Computed values

Compound  Case  Functional  Remark  Share of the named motion in the band [%]
silicon (100)-(2×1) surface with one OH group and one hydrogen atom per dimer and the groups lined up on one side of the row  band of the torsion of OH bonded to Si (one mode per cell) at the reacting site after the step O-H* + Hf(NEtMe)4 → O-Hf(NEtMe)3* + HNEtMe, simulation cell of 1.2 nm²  r2SCAN+rVV10  the product may have lower forms  77
a-SiO<sub>2</sub> (4.1 OH/nm²)  band of the bend of OH bonded to Si (the lower in wavenumber of 2 such; one mode per cell) at the reacting site after the step O-H* + SiMe3(NMe2) → O-SiMe2(NMe2)* + CH4, simulation cell of 1.5 nm²  r2SCAN+rVV10  one small patch, and a learned potential made the glass; noisy force constants; the product may have lower forms  58
β-Si<sub>3</sub>N<sub>4</sub>(0001) with 6.0 NH<sub>2</sub>/nm² and 6.0 NH/nm²  band of the bend of CH bonded to two C and Hf (mixed with the C-C stretch of CH bonded to two C and Hf; the 3rd highest in wavenumber of 5 such; 2 modes per cell) at the reacting site after the step N-H* + HfCp(NMe2)3 → N-Hf(C5H5)(NMe2)2* + HNMe2, simulation cell of 1.5 nm²  r2SCAN+rVV10  the product may have lower forms  57
hydroxylated α-Al<sub>2</sub>O<sub>3</sub>(0001) surface with 15.3 bridging OH groups per nm²  band of the Mo-Cl stretch of Cl bonded to Mo (2 modes per cell) at the reacting site after the step O-H* + MoCl5 → O-MoCl4* + HCl, simulation cell of 1.4 nm²  r2SCAN+rVV10  the product may have lower forms; less sure, as it couples to atoms that were held  58
amorphous Si2N2O with 1.7 NH2, 3.4 OH and 3.4 NH per nm²  band of the bend of OH bonded to Si (the highest in wavenumber of 3 such; 2 modes per cell), 1.2 nm² cell  r2SCAN+rVV10  one small patch, and a learned potential made the glass  67
OH-terminated monoclinic HfO<sub>2</sub>(001) (7.6 bridging OH nm⁻²)  band of the rock of CH3 bonded to Si (mixed with the antisymmetric Si-C stretch of CH3 bonded to Si; the 2nd highest in wavenumber of 3 such; 2 modes per cell) at the reacting site after the step O-H* + SiMe3(NMe2) → O-SiMe3* + HNMe2, simulation cell of 1.1 nm²  r2SCAN+rVV10  the product may have lower forms  62
clean Si0.25Ge0.75(001)-2×1  band of the antisymmetric deformation of SiH3 bonded to Si (mixed with the scissor of SiH2 bonded to two Si; 3 modes per cell) at the reacting site after the step Si2H6(g) → Si2H5* + H* (at the two atoms of one dimer (bare Si and bare Si)), 2.5 nm² cell  r2SCAN+rVV10  the product may have lower forms  64